* orthorhombic CoCuGeSi (space group Pmc2₁, no. 26): DFT (PBEsol) longest Ge bond length in the first coordination shell 2.725 Å
* trigonal ordered Ga₀.₅Al₀.₅N (space group P3m1, no. 156), P3m1 order with 33% unlike pairs: DFT (PBE) ρ 4.625 g/cm3, mean distance to the closest neighbouring atom 1.924 Å, lattice constant a 3.172 Å, lattice constant c 15.42 Å